According to r²SCAN, an O atom (bonded to 2 In, 1 Ga and 1 Zn at 1.88 to 2.21 Å) in a-InGaZnO₄ obtained at a quenching rate of 270 K ps⁻¹ (defect-free, quenched sample 8) (remark: such values missed their lab check; a learned potential made the glass) has a ¹⁷O quadrupole coupling constant (C_Q) of -3.30 MHz and an electric field gradient asymmetry parameter of 0.22.
According to transition-state theory on optB88-vdW//r2SCAN+rVV10, the reaction Ru(tmm)(CO)3 → Ru(tmm)(CO)2* + CO (Ru(tmm)(CO)3 = tricarbonyl(trimethylenemethane)ruthenium) at a full inhibitor layer of trimethoxy(propyl)silane (bound by Si(nPr)(OMe)3 + H* → SiC5H13O2* + CH4O; 2.0 per nm²) on amorphous WO3 with 4.1 OH per nm² (a model of tungsten's native oxide) (1.46 nm² cell, gas at 10 Pa) (remark: not checked against measurements; an unconfirmed saddle; one patch of a glass that a learned potential made; with estimated vibrations) has a base-10 logarithm of the unimolecular rate constant from the adsorbed state in s⁻¹ at 250 °C of -6.8.
According to CCSD(T)//ωB97X-D3(BJ), the gas-phase dissociative electron attachment e⁻ + SbH2Ph → SbH2 + Ph⁻ (remark: not checked against measurements) has a 0 K thermochemical limit for the reaction of 1.70 eV.
At the B2GP-PLYP-D3(BJ)//ωB97X-D3(BJ) level, the reaction Sn(NCO)₄(g) → Sn(NCO)₃(g) + NCO(g) (remark: not checked against measurements) shows a bond dissociation energy D_0 of 3.68 eV.
According to GGA-PBEsol, B-doped wurtzite Al₀.₇₅Sc₀.₂₅N with B on 8.33% of cation sites ((0001) film at -2% biaxial strain, one quasi-random Al32Sc12B4N48 cell) (remark: the same calculation in r2SCAN+rVV10 missed its lab check) has a high-frequency dielectric constant perpendicular to the c axis of 5.34 and an ε∞,∥ of 5.57.
According to LAK on r2SCAN geometries, a Zn atom (bonded to 4 O; 3.24 Å from the defect) at interstitial H (charge -1; as a hydroxyl; nearest metals Zn at 2.6 Å, In at 2.7 Å, In at 2.7 Å, Zn at 2.9 Å and In at 2.9 Å) in In-Ga-Zn oxide (amorphous, 2:1:2 metal atomic ratio) (remark: such values missed their lab check; a learned potential made the glass; it may ionize in a larger cell; metals trap two of the electrons, and in HSE06 such forms are almost never as stable as charge +1) has a ⁶⁷Zn C_Q of 18.8 MHz.
At the CCSD(T)//ωB97X-D3(BJ) level, the homogeneous gas reaction in which RhCl₃ oxidatively adds SiH₄ to afford RhH(SiH₃)Cl₃ (remark: the same calculation in ωB97M-V missed its lab check on activation energies; a ground state's spin is unsure; its basis overbinds saddles with such heavy atoms, so the barrier is probably too low) shows an enthalpy of the singlet transition state for step 2 of 2 relative to the separated reactants at 298 K of -63.8 kJ mol⁻¹.
According to LDA on rescaled PBEsol geometries, the step running along the [011] direction on the (100) facet of Rh (metallic rhodium) (Fm3̄m) (unreconstructed, one layer high, from the vicinal (7 -1 1) surface with terraces 9.3 Å wide) (remark: the same calculation in r2SCAN+rVV10 missed its lab check) has an E_step per period along the step of 239 meV and a step formation energy β per unit length of 90.0 meV/Å.
At the harmonic transition-state theory on RPBE//rev-vdW-DF2 level, AlH(CH₃)₂F* → AlH(CH₃)₂* + F* on the Al-terminated Al₃Ta(110) surface shows a log10 of the rate constant of the forward reaction in s⁻¹ at 200 °C of 4.2, a log10 of the rate constant of the forward reaction in s⁻¹ at 300 °C of 5.7, a log10 of the rate constant of the forward reaction in s⁻¹ at 400 °C of 6.7 and a log10(k_rev/s⁻¹) at 300 °C, per site at unit coverages of 10.3.
According to r2SCAN + SOC, Nb₄CoSi (P4/mcc) (r2SCAN structure) has a (ρ₀λ)_a, constant mean free path of 18.9 ×10⁻¹⁶ Ω m², a resistivity–mean free path product for transport along c, constant-λ approximation of 13.4 ×10⁻¹⁶ Ω m² and a resistivity-mean free path product ρλ in the constant-λ approximation (from the orientationally averaged conductivity) of 16.6 ×10⁻¹⁶ Ω m².
At the HSE06 on r2SCAN+rVV10 geometries level, hexagonal wurtzite AlN containing lanthanum on 8.33% of cation sites, arranged as whole columns along [0001] (stress-free, Al44La4N48 cell, lowest unconstrained path found for polarization reversal in 48 formula units) (remark: not checked against measurements) shows an activation barrier for ferroelectric switching of 73.7 meV per formula unit.
According to transition-state theory on rev-vdW-DF2//r2SCAN+rVV10, the reaction [C7H5O]* + Hf(NMe2)4 → NMe2* + [C7H5O]Hf(NMe2)3* (Hf(NMe2)4 = tetrakis(dimethylamido)hafnium) at a full inhibitor layer of benzaldehyde (bound by benzaldehyde → C7H5O* + ½ H2; 2.0 per nm²) on bare tungsten(110) (1.48 nm² cell, gas at 10 Pa) (remark: not checked against measurements; an unconfirmed saddle; with estimated vibrations) has a base-10 logarithm of the unimolecular rate constant from the adsorbed state in s⁻¹ at 250 °C of 3.6.
At the HSE06 + one-dimensional multiphonon theory level, the N interstitial in quartz (silicon dioxide) (P3₂21) (net spin 0 μB at charge +1 and 1 μB at charge 0) (remark: depends on where the coupling is taken; such values missed their lab check badly, and real capture can be far faster) shows a hole trapping cross-section at 300 K, direct multiphonon mechanism, trap charge 0 before capture of 1.9e-16 cm², a hole trapping cross-section at 150 K, direct multiphonon mechanism, trap charge 0 before capture of 2.2e-16 cm², a hole trapping cross-section at 450 K, direct multiphonon mechanism, trap charge 0 before capture of 2.1e-16 cm², a hole capture coefficient Cp at 300 K by direct multiphonon capture, initial charge state 0 of 1.1e-09 cm³/s and an Ea(σp) near 300 K, q = 0 before capture of 0.00 eV.
According to RPBE, the asymmetric 50.1° grain boundary (2 -3 0)/(-2 8 -7) (Σ39) in L12 Ni3Si (remark: not checked against measurements) has an EGB of 1.21 J m⁻².
At the r2SCAN-D4//ωB97X-D3(BJ) level, gaseous PbOF (name: fluorooxolead) (remark: not checked against measurements) shows a first vertical ionization energy of 10.48 eV, an EA_v of 2.45 eV, an adiabatic electron affinity EA_ad of 2.75 eV and a vertical detachment energy (VDE) of the anion of 3.09 eV.
According to ωB97M-V/SMD//B3LYP-D4 with no outer waters, the aqueous conversion of [Cu(C3H6NO2)(H2O)] (T-shaped, singlet, ligand bound by 1 amine N and 1 carboxyl O) to [Cu(C3H6NO2)(H2O)3] (tetrahedral, singlet, ligand bound by 1 amine N) (balanced by liquid water; ligand, in any protonation state: β-alaninate) (remark: not checked against measurements) has a standard Gibbs energy difference (products − reactants) at 25 °C of 19.5 kJ mol⁻¹.
At the ωB97M-V//ωB97X-D3(BJ) level, gaseous ZnH(tBu) (name: (tert-butyl)hydridozinc) (remark: not checked against measurements; the ion is at best metastable) shows an adiabatic electron affinity EA_ad of -0.33 eV and a vertical detachment energy (VDE) of the anion of 0.31 eV.
According to rev-vdW-DF2, the reaction Mo(CH2CHCH)Cp(CO)2* → MoCp(CO)2* + CH2CHCH* on Mo(110) (remark: this method puts whole depositions too far uphill) has an energy change of the surface reaction, each species adsorbed on its own of -0.57 eV.
At the B2GP-PLYP-D3(BJ)//ωB97X-D3(BJ) level, gaseous RuOBr2 (name: dibromooxoruthenium) (remark: not checked against measurements) shows a vertical detachment energy (VDE) of the anion of 3.05 eV.
At the rev-vdW-DF2//r2SCAN+rVV10 level, the reaction N (adatom) + Si (top layer) → N (top layer) + Si (adatom) (an adatom's exchange into the top layer) on clean Si(001)-(2×1) (2.36 nm² cell) (remark: not checked against measurements; a bare dimer is flat rather than buckled in some state; its electronic state is in doubt) shows a reaction barrier of 0.88 eV and an activation energy of the reverse reaction of 0.34 eV.
According to unimolecular rate theory on r2SCAN-D4//PBE0-D3(BJ), gaseous RhCp(CO)2 (10 Pa in 100 Pa of N2) (remark: the same calculation in ωB97M-V missed its lab check on main-group rates; the program warned about an electronic state; a ground state's spin is unsure) has a log10(k_max / s⁻¹) for total one-step unimolecular decomposition at 100 °C, with k_max an upper bound of -17.3, a log10(k_max / s⁻¹) for total one-step unimolecular decomposition at 200 °C, with k_max an upper bound of -9.8, a log10(k_max / s⁻¹) for total one-step unimolecular decomposition at 300 °C, with k_max an upper bound of -5.0, a log10(k_max / s⁻¹) for total one-step unimolecular decomposition at 400 °C, with k_max an upper bound of -1.6 and a minimum possible temperature for the overall single-step unimolecular decomposition rate to reach 0.01 s⁻¹ of 385 °C.
According to r2SCAN+rVV10, an anatase TiO₂ supercell of 8 formula units with 2 Ga and 2 Sb substituting for Ti (lowest arrangement found, stress-free, space group P2) (remark: not checked against measurements) has an average length of the bonds to antimony of 1.973 Å, an effective coordination number of Sb of 6, an average length of the bonds to titanium of 1.947 Å, an effective coordination number of Ti of 5.9, an average length of the bonds to gallium of 1.986 Å and an effective coordination number of Ga of 6.
According to r2SCAN-D4//ωB97X-D3(BJ), the gas-phase reaction RuCp2 + Si(OH)4 → Ru(OSi(OH)3)Cp + CpH (second reactant: a molecular model of a silanol, in a model with no Si-H; surface modeled: silica) (remark: not checked against measurements; the saddle lies below the separated products) has an activation enthalpy at 298 K relative to the separated reactants on the singlet surface of 157.0 kJ mol⁻¹.
At the PBEsol + Boltzmann transport with a constant mean free path level, LiAu₃Sn₄ (P6₃mc) (r2SCAN structure) (remark: the same calculation in r2SCAN missed its lab check; so anisotropic that a polycrystal's value can lie far from the mean) shows a low-field Hall coefficient R0 for H ∥ a at T = 295 K of 0.604 ×10⁻¹⁰ m³/C, an ordinary weak-field Hall coefficient at 295 K with the field along the c axis (negative for electron-like carriers) of 5.42 ×10⁻¹⁰ m³/C and an ordinary ⟨RH⟩ (295 K, B → 0, orientation average) of 2.21 ×10⁻¹⁰ m³/C.